Calculated properties

The (111) surface of Cu2O (space group Pn-3m, #224) (12.2 Å thick layer) was studied in DFT-PBEsol, where its surface energy σ equals 0.9 J m⁻².
Within DFT (LDA), the (110) surface of CsCl-type RuAl (10.6 Å thick layer) (remark: doubtful: it includes the strain energy of another functional's geometry) is found to have a surface energy σ of 2.7 J m⁻².
The (100) surface of BaSrHfZrO6 (space group I-4, #82) (8.8 Å thick layer) was studied in revTPSS (remark: doubtful: it includes the strain energy of another functional's geometry), where its surface energy σ equals 1.2 J m⁻².
Within PET-OMat-S (machine-learned potential), the (110) surface of B2 CoFe (space group Pm-3m, #221) (5.9 Å thick layer) is found to have a surface energy σ of 2.3 J m⁻².
Within DFT-r2SCAN, the (100) surface of Al3PAs2 (space group I-4m2, #119) (5.9 Å thick layer) (remark: doubtful: it includes the strain energy of another functional's geometry) is found to have a surface energy σ of 1.0 J m⁻².
Within DFT (LDA), the (100) surface of Te5Se (space group C2, #5) (11.7 Å thick layer) (remark: doubtful: it includes the strain energy of another functional's geometry) is found to have a surface energy σ of 0.7 J m⁻².
Within DFT-PBE, the (001) surface of gamma-TaNO (6.4 Å thick layer) (remark: doubtful: it includes the strain energy of another functional's geometry) is found to have a surface energy σ of 1.1 J m⁻².
Within PET-OMAD-S (machine-learned potential), the (11-20) surface of ordered Cd0.5Hg0.5Se (space group P3m1, #156) (6.5 Å thick layer) is found to have a surface energy σ of 0.2 J m⁻².
Within PET-OMat-S (machine-learned potential), the (11-20) surface of InAlPAs (space group R3m, #160) (8.2 Å thick layer) is found to have a surface energy σ of 0.5 J m⁻².
Within DFT-r2SCAN, the (100) surface of B19 WIr (space group Pmma) (8.9 Å film) is found to have a surface energy σ of 2.8 J m⁻².
Within PET-OMat-S (machine-learned potential), the (0001) surface of V3S4 (space group P6_3/m, #176) (4.8 Å thick layer) is found to have a surface energy σ of 0.8 J m⁻².
Within DFT-PBEsol, the (001) surface of CoNi2Si6 (space group Immm, #71) (17.0 Å thick layer) is found to have a surface energy σ of 1.6 J m⁻².
The (11-20) surface of ordered Cd0.5Zn0.5Se (space group P3m1, #156) (8.3 Å thick layer) was studied in SevenNet-0+D3(BJ) (machine-learned potential), where its surface energy σ equals 0.4 J m⁻².
The (11-20) surface of AuAg3 (space group R-3m, #166) (7.4 Å thick layer) was studied in PET-OMat-S (machine-learned potential), where its surface energy σ equals 0.9 J m⁻².
The (0001) surface of Mn3Sn (space group P6_3/mmc, #194) (6.4 Å thick layer) was studied in DFT-PBEsol, where its surface energy σ equals 2.0 J m⁻².
The (11-20) surface of moncheite (PtTe2) (6.1 Å thick layer) was studied in PET-MAD-S 1.6 (machine-learned potential), where its surface energy σ equals 0.7 J m⁻².
Within DFT-r2SCAN, the (10-10) surface of W2MoN3 (space group P-62m) (4.3 Å film) (remark: doubtful: it includes the strain energy of another functional's geometry) is found to have a surface energy σ of 2.4 J m⁻².
The (110) surface of cubic BaCl2 (12.9 Å thick layer) was studied in PET-OMAD-S (machine-learned potential), where its surface energy σ equals 0.3 J m⁻².
Within PBE+D3(BJ), the (100) surface of GaAl2As3 (space group Imm2, #44) (8.1 Å thick layer) (remark: doubtful: it includes the strain energy of another functional's geometry) is found to have a surface energy σ of 0.9 J m⁻².
Within bond-order (force field), the (010) surface of Cd3SeTe2 (space group Imm2, #44) (13.5 Å thick layer) is found to have a surface energy σ of 0.6 J m⁻².
Within DFT-PBEsol, the (110) surface of SnPtS4 (space group Imma, #74) (10.2 Å thick layer) is found to have a surface energy σ of 0.6 J m⁻².
Within PET-OMAD-S (machine-learned potential), the (11-20) surface of wurtzite CdTe (6.9 Å thick layer) is found to have a surface energy σ of 0.2 J m⁻².
The (10-10) surface of GaSe (space group P6_3/mmc, #194) (9.8 Å thick layer) was studied in DFT (LDA) (remark: doubtful: it includes the strain energy of another functional's geometry), where its surface energy σ equals 0.5 J m⁻².
The (100) surface of cotunnite-type BaH2 (13.3 Å thick layer) was studied in DFT-r2SCAN, where its surface energy σ equals 0.4 J m⁻².